formula; system; functional; remark; effective activation Gibbs energy at 25 °C (maximum rise above the lowest preceding minimum, reactants included) [kJ mol⁻¹]; log10 of the per-bond transition state theory rate in s⁻¹ at 25 °C with 1 M preformed etchant complex
Si–N bond cleavage in Si(CH3)3-NHSiH3 (SiCN cluster model) by HF with HCl in aqueous solution; 3 extra explicit H2O, [preassociated etchant] = 1 M, direct route, no adduct; PBE0-D3(BJ)/SMD//B3LYP-D4; "this method missed its lab check; ωB97M-V's Si-N barriers are far below those from measured etch rates"; 45.1; 4.9